First-principles data

r²SCAN predicts that A15 Fe has a Re(ε) at 633 nm of 1.4 and an imaginary part of the dielectric constant at a wavelength of 633 nm of 26.

r²SCAN gives Re7B3 (space group P63mc) an imaginary part of the interband dielectric function at 3 eV of 22 and an imaginary part of the interband dielectric function at 5 eV of 15.

r2SCAN+rVV10 predicts that C10H18BF3NO3PS (space group P-1) has a Bader partial charge averaged over S sites of 3.52 e and a Bader partial charge averaged over F sites of -0.68 e.

r²SCAN predicts that Ti5FeIr6 (space group Immm) has a Bader partial charge averaged over Ti sites of 1.57 e, a Bader partial charge averaged over Fe sites of 0.41 e and a Bader partial charge averaged over Ir sites of -1.38 e.

r²SCAN predicts that PdTcZr2 (space group Fm-3m) has a colour parameter L* of 78, a CIELAB a* of 3, a CIELAB b* of 5 and a C*ab of 6.

r²SCAN predicts that PdRuO4 (space group P21/c) has a net magnetization of 0.0 μB/atom.

r²SCAN gives the 193Ir Mössbauer spectrum of Zr3RhIrAuZn3 (space group P-6) an Ir isomer shift δ (vs. Ir metal) of 1.82 mm/s.

r²SCAN gives Mg4Sb2N (space group I4/mmm) a Mg–N nearest-neighbor distance of 2.15 Å and a Mg–Sb nearest-neighbor distance of 2.92 Å.